BaUO4 (space group Pbcm) by DFT-r2SCAN (remark: without LO-TO splitting) => highest zone-center phonon frequency 755 cm-1
orthorhombic O4SnZr (space group Cmmm) by DFT-r2SCAN (remark: without LO-TO splitting) => highest zone-center phonon frequency 765 cm-1
trigonal barium metatantalate (space group P-31m) by DFT-HSE06 (remark: without LO-TO splitting) => highest zone-center phonon frequency 786 cm-1
rhombohedral MgO3Pb (space group R-3) by DFT-r2SCAN (remark: without LO-TO splitting) => highest zone-center phonon frequency 571 cm-1
monoclinic AgO6TlV2 (space group C2/c) by DFT-HSE06 (remark: without LO-TO splitting) => highest zone-center phonon frequency 990 cm-1
ilmenite-type magnesium metastannate by DFT-r2SCAN (remark: without LO-TO splitting) => highest zone-center phonon frequency 640 cm-1
tetragonal Hf3O8Ti (space group I-42m) by DFT-HSE06 (remark: without LO-TO splitting) => highest zone-center phonon frequency 768 cm-1
monoclinic lanthanum metaborate (space group C2/c) by DFT-HSE06 (remark: without LO-TO splitting) => highest zone-center phonon frequency 1433 cm-1